Calculations on an In atom (with a share of the trapped electrons; neighbours O at 2.09, 2.22, 2.26, 2.45 and 2.47 Å; nearest metal Zn at 2.65 Å; 5.4 Å from the defect) at an O vacancy holding one H (charge -1; as H on metal; the missing O was bonded to 1 Ga and 3 Zn; nearest metals Ga at 1.8 Å, Zn at 1.9 Å, Zn at 2.5 Å, Zn at 2.9 Å and Zn at 3.3 Å) in amorphous mixed oxide of indium, gallium and zinc in the atomic proportions 2:1:3 with LAK ΔSCF on r²SCAN geometries (remark: not checked against measurements; a learned potential made the glass; it may ionize in a larger cell; metals trap two of the electrons, and in HSE06 such forms are almost never as stable as charge +1; without the cell's charged background, about 0.2 eV higher per unit of positive charge) yield a ΔBE(In 3d) relative to the In mean in the defect-free film of -1.15 eV. With DD-PBE0 on HSE06 geometries, we obtain for the vacancy–La complex (V_O–La_Al) in corundum (Al2O3) (charge +1, spin 1/2, about C1 symmetry, nucleus: Al with 5 O at 1.78 to 2.00 Å, 2.94 Å from the atom with the most spin) (remark: the isotropic part lacks core polarization) a ²⁷Al Fermi contact coupling A_iso of 81.9 MHz and a b(²⁷Al) = (A∥ − A_iso)/2 of 10.6 MHz.